silanol-terminated SiO₂ (α-cristobalite, (101) face) with 4.9 single ≡Si–OH sites per nm², surface O atom (bonded to Si, and to Al of the adsorbate; 0.3 Å below the adsorbate-free surface's top heavy atom) beside the adsorbed product of the step O-AlMe2* + H → O-AlMe* + CH4 (earlier: AlMe3 monomer binds at O-H and loses Me as CH4), adsorbed at a surface density of 0.61 × 10¹⁴ per cm² / r2SCAN on r2SCAN+rVV10 geometries (remark: the product may have lower forms) / initial-state Bader charge of O (no core hole): -1.64 e / Q_Bader of O (final state, incl. core-hole charge): -0.92 e